Computed values

pristine ruthenium (0001) substrate, C atom (bonded to 3 H and Al, and to Ru of the surface; one of 2 alike) of intact adsorbed AlMe2(OiPr), adsorbed at an areal density of 0.99/nm²
functional: RPBE ΔSCF on r2SCAN+rVV10 geometries
remark: its lab check passed, but had no case like this; at best metastable, as a reacted form is lower
EB(C 1s) (EF = 0, calibrated to one experimental line): 283.51 eV

(101) surface of α-cristobalite SiO₂ with a single-silanol density of 4.9 nm⁻², C atom (in C3H9OSi; bonded to 3 H and Si; one of 2 alike) of the adsorbed product of the step O-SiMe3* + H2O2 → O-SiMe2(OMe)* + H2O (earlier: SiMe3(NMe2) binds at O-H and loses NMe2 as HNMe2), adsorbed at an areal density of 0.61/nm²
functional: r2SCAN ΔSCF on r2SCAN+rVV10 geometries
remark: its lab check passed, but had no case like this; the product may have lower forms
C 1s core ionization energy (relative to the vacuum level of the surface with no adsorbate, calibrated using one experimental peak): 289.87 eV

hydroxyl-covered monoclinic HfO₂(1̄11) with OH densities of 2.3 nm⁻² (terminal) and 2.3 nm⁻² (bridging), C atom (bonded to 2 H and 2 C) of intact adsorbed Si(nPr)Cl3, adsorbed at an areal density of 0.76/nm²
functional: HSE06 ΔSCF on r2SCAN+rVV10 geometries
remark: its lab check passed, but had no case like this; at best metastable, as a reacted form is lower
C 1s core ionization energy (relative to the vacuum level of the surface with no adsorbate, calibrated using one experimental peak): 290.06 eV

half-monolayer (2×1) phase of O in triply coordinated sites on Mo(110), C atom (in CH3; bonded to 3 H, and to 3 Mo of the surface) of reacted HfCp2Me2 (split into C11H13Hf (on O) and CH3 (on Mo)), adsorbed at an areal density of 0.89/nm²
functional: PBEsol ΔSCF on r2SCAN+rVV10 geometries
remark: its lab check passed, but had no case like this; other products may be lower
EB(C 1s) (EF = 0, calibrated to one experimental line): 284.02 eV